Computed values

Zn3InAlO6 (space group R3m), neutral Zn vacancy (site 2 of 3), 33-atom cell, from the pure elements by DFT-PBEsol => ΔE$_{f}$ 5.78 eV
ordered ZrS$_{1.5}$Te$_{0.5}$ (space group P3m1), neutral Zr-site vacancy ($\mathrm{V_{Zr}}$) (3-fold site), relative to the pure elements, supercell of 24 atoms by PET-OMAD-S (machine-learned potential) (remark: doubtful: it includes the strain energy of another functional's geometry) => ΔE$_{f}$ 4.67 eV
A15 Zr3Au (space group Pm-3n), neutral Zr vacancy, 32-atom cell, Zr-rich by PET-OMat-S (machine-learned potential) => ΔE$_{f}$ 2.12 eV
ordered InP$_{0.5}$Sb$_{0.5}$ (space group P3m1), neutral Sb antisite on the In site ($\mathrm{Sb_{In}}$) (next to 3 P and 1 Sb), relative to the pure elements, supercell of 36 atoms by DFT (LDA) (remark: doubtful: it includes the strain energy of another functional's geometry) => ΔE$_{f}$ 1.42 eV
Ti$_{3}$SrBa$_{2}$O$_{9}$ (space group P4mm), neutral Ba-site vacancy ($\mathrm{V_{Ba}}$) (site 2 of 2), relative to the pure elements, supercell of 30 atoms by DFT-PBE => ΔE$_{f}$ 8.52 eV
YNaAsBr (space group P4/mmm), neutral native Y interstitial ($\mathrm{Y_{i}}$), relative to the pure elements, supercell of 32 atoms by MACE-MPA-0 (machine-learned potential) => ΔE$_{f}$ 1.74 eV
NbScC$_{2}$ (space group R$\bar{3}$m), neutral Sc antisite on the Nb site ($\mathrm{Sc_{Nb}}$), relative to the pure elements, supercell of 28 atoms by DFT-r2SCAN => ΔE$_{f}$ 1.25 eV
ordered Hf$_{0.75}$Zr$_{0.25}$C (space group Cmmm), neutral C-site vacancy ($\mathrm{V_{C}}$) (next to 4 Hf and 2 Zr), relative to the pure elements, supercell of 32 atoms by optB88-vdW (remark: doubtful: it includes the strain energy of another functional's geometry) => ΔE$_{f}$ 1.58 eV
GeSi$_{2}$ (space group C2/m), neutral Ge-site vacancy ($\mathrm{V_{Ge}}$), supercell of 36 atoms, under silicon-rich conditions by optB86b-vdW (remark: doubtful: it includes the strain energy of another functional's geometry) => ΔE$_{f}$ 3.25 eV
ordered Sc$_{0.5}$In$_{0.5}$N (space group C2/m), neutral Sc antisite on the In site ($\mathrm{Sc_{In}}$), relative to the pure elements, supercell of 32 atoms by RPBE (remark: doubtful: it includes the strain energy of another functional's geometry) => ΔE$_{f}$ -4.63 eV
Ga$_{5}$InP$_{6}$ (space group Cm), neutral Ga-site vacancy ($\mathrm{V_{Ga}}$) (site 3 of 3), relative to the pure elements, supercell of 36 atoms by DFT-PBEsol => ΔE$_{f}$ 4.33 eV
Sn2GeSi3N8 (space group Pm), neutral Ge-on-Sn antisite (site 1 of 2), 28-atom cell, from the pure elements by DFT-PBE (remark: doubtful: it includes the strain energy of another functional's geometry) => ΔE$_{f}$ -1.82 eV
Al$_{3}$Ag (space group Cmmm), neutral Al-site vacancy ($\mathrm{V_{Al}}$) (next to 2 Ag and 10 Al), supercell of 32 atoms, under silver-rich conditions by SCAN (remark: doubtful: it includes the strain energy of another functional's geometry) => ΔE$_{f}$ 0.65 eV
MoHfN$_{2}$ (space group P$\bar{6}$m2), neutral Hf-site vacancy ($\mathrm{V_{Hf}}$), relative to the pure elements, supercell of 32 atoms by DFT-PBE (remark: doubtful: it includes the strain energy of another functional's geometry) => ΔE$_{f}$ 3.12 eV
Al$_{6}$TaTi (space group P4/mmm), neutral interstitial N atom ($\mathrm{N_{i}}$), relative to the pure elements, supercell of 32 atoms by DFT-r2SCAN => ΔE$_{f}$ -0.43 eV
Al$_{6}$C$_{3}$N$_{2}$ (space group R$\bar{3}$m), neutral C-site vacancy ($\mathrm{V_{C}}$) (4-fold site), relative to the pure elements, supercell of 33 atoms by DFT-PBE => ΔE$_{f}$ 2.22 eV